Within PBE0-D3(BJ)//ωB97X-D3(BJ), the homogeneous gas-phase protolytic reaction between ScCl3 and PH3 producing Sc(PH2)Cl2 and HCl (remark: the same calculation in ωB97M-V missed its lab check on transition metals' reaction enthalpies) is found to have a reaction enthalpy at 298 K of 150.5 kJ/mol.